DFT results

1. MoTiTe4 (#164), -3% (0001) biaxial strain, out-of-plane dimension fixed: rev-vdW-DF2 (remark: doubtful) energy relative to the unstrained cell 18.93 meV/atom
2. BiSb3Te6 (#160), biaxially strained by +1% in the (0001) plane: LDA energy relative to the unstrained cell 1.395 meV/atom, mean in-plane stress, positive in tension 0.693 GPa
3. ordered Zr0.25Ti0.75N (#221), uniaxial strain ε = +2% along [001]: GFN1-xTB (tight binding) energy relative to the unstrained cell 4.022 meV/atom, uniaxial stress, positive in tension 6.126 GPa
4. Al2Sc2Y3N7 (#160), biaxially strained by -0.5% in the (0001) plane: GGA-PBE energy relative to the unstrained cell 0.822 meV/atom, mean in-plane stress, positive in tension -2.090 GPa
5. WV2TiN4 (#25), biaxially strained by -1.6% in the (001) plane: PET-OMat-S (machine-learned potential) energy relative to the unstrained cell 12.10 meV/atom, mean in-plane stress, positive in tension -13.52 GPa
6. 27R-SiC (R3m), +4.5% uniaxial strain along [0001], other dimensions held: GGA-PBEsol energy relative to the unstrained cell 33.18 meV/atom, uniaxial stress, positive in tension 21.99 GPa
7. ordered Si0.5Ge0.5 (#9), biaxially strained by -1% in the (010) plane: Tersoff (force field) energy relative to the unstrained cell 2.601 meV/atom, mean in-plane stress, positive in tension -1.970 GPa
8. TiSiO4 (#216), [110], [001] shear strain component = +1.2%: PET-MAD-S 1.6 (machine-learned potential) energy relative to the unstrained cell 0.279 meV/atom, shear stress 0.392 GPa
9. FeCoB (Fmmm), +0.8% biaxial strain in the (100) plane: MACE-MPA-0 (machine-learned potential) energy relative to the unstrained cell 1.614 meV/atom, mean in-plane stress, positive in tension 3.586 GPa
10. GaZn3 (#71), biaxially strained by +1% in the (001) plane: GGA-PBE (remark: doubtful) energy relative to the unstrained cell 0.978 meV/atom
11. zinc-blende ZnSe (#216), uniaxial strain ε = -2% along [111]: GGA-PBE energy relative to the unstrained cell 2.492 meV/atom, uniaxial stress, positive in tension -1.618 GPa
12. In2GaAs2Sb (Cm), +0.8% biaxial strain in the (100) plane: r²SCAN energy relative to the unstrained cell 1.246 meV/atom, mean in-plane stress, positive in tension 0.895 GPa